Simulation summary

1. tetragonal Fe5Ga3Ge2 (iron gallium germanide) in P4/mmm: DFT-r2SCAN net magnetization 0.00 μ_B/atom
2. rhombohedral Sr-Ca-Al compound Sr4CaAl9 in R-3m: DFT-r2SCAN net magnetization 0.00 μ_B/atom
3. orthorhombic ZnBe2Se3 (zinc beryllium selenide) in Imm2: DFT-HSE06 net magnetization 0.00 μ_B/atom
4. monoclinic F2I2O3W2 in C2/m: r²SCAN+D4 net magnetization 0.00 μ_B/atom
5. monoclinic Ag2HgSSe3Sn in Cm: r²SCAN+rVV10 net magnetization 0.00 μ_B/atom
6. orthorhombic Nd2PSi in Cmcm: r²SCAN+rVV10 (remark: 4f moments left out) net magnetization 0.00 μ_B/atom
7. NaInW2O8 in P2/c: PBE0 net magnetization 0.00 μ_B/atom
8. tetragonal AsSSc in P4/nmm: DFT-r2SCAN net magnetization 0.00 μ_B/atom
9. monoclinic CsCuAu2S2 (cesium copper gold sulfide) in C2/m: DFT-HSE06 net magnetization 0.00 μ_B/atom
10. tetragonal InSn4Te5 (indium tin telluride) in I4/m: DFT-r2SCAN net magnetization 0.00 μ_B/atom
11. tetragonal AgCuHgS4Sn in I-4: r²SCAN+rVV10 net magnetization 0.00 μ_B/atom
12. double perovskite Gd2O6TiZn: r²SCAN+U net magnetization 0.00 μ_B/atom
13. tetragonal Zr-Cu-Ga compound Zr4CuGa in I422: DFT-r2SCAN net magnetization 0.00 μ_B/atom
14. triclinic As2LiNaS4 in P1: r²SCAN+rVV10 net magnetization 0.00 μ_B/atom
15. hexagonal Zr-Cu-Al compound Zr4CuAl in P-6m2: DFT-r2SCAN net magnetization 0.00 μ_B/atom
16. tetragonal Cs3P7 (cesium phosphide) in P4_1: DFT-r2SCAN net magnetization 0.00 μ_B/atom